transition-state theory on HSE06-D3(BJ)//r2SCAN+rVV10 predicts that the reaction OH* + NH3 → NH2* + H2O (surface group's replacement) on hydroxylated β-Ga2O3(010) with 5.8 terminal and 5.8 bridging OH/nm² (1.37 nm² simulation cell) (remark: not checked against measurements; the barrier may be largely the molecule's release from another site; the products lie above the transition state) has a log k (base 10, s⁻¹) referenced to the adsorbed state, T = 400 °C of 6.0.
harmonic transition-state theory on r2SCAN+rVV10//rev-vdW-DF2 predicts that the reaction MoO2Br2* → MoO2Br* + Br* on Mo(110) precovered with 23.2 B per nm² (1.12 nm² cell) (remark: the same calculation in rev-vdW-DF2 missed its lab check on clean surfaces' barriers; a ligand has nearly left the adsorbed molecule; the saddle has no imaginary mode on a rigid slab; may be too fast, as any rise to the separated fragments isn't counted) has a log10 of the rate constant of the forward reaction in s⁻¹ at 200 °C of 11.5, a log10 of the rate constant of the forward reaction in s⁻¹ at 300 °C of 11.7 and a log10 of the rate constant of the forward reaction in s⁻¹ at 400 °C of 11.8.
r2SCAN with HSE06 band edges predicts that Br substituting for S in Zn4SeS3 [P-43m, cubic] (alloy with ordered site occupancies, growth conditions best suited to forming the defect, μ_Br − μ_Br(elemental) = -1.57 eV, μ_S − μ_S(elemental) = -1.97 eV) (remark: not checked against measurements) has an energy of formation for net charge +1 with the electron chemical potential at the VBM of -1.37 eV, an energy of formation for net charge -1 with the electron chemical potential at the VBM of 4.77 eV and a formation energy (EF = Eg/2) of 0.14 eV.
rev-vdW-DF2 gives the reaction Al(dmap)I* → AlI* + dmap* on Al/Cu-terminated η2-CuAl(001) (axes b < c < a) (dmap: 1-dimethylamino-2-propoxide) (remark: this method missed its lab check; DFT didn't follow the whole path) an intrinsic activation energy of the surface step, from the adsorbed reactant of 1.10 eV.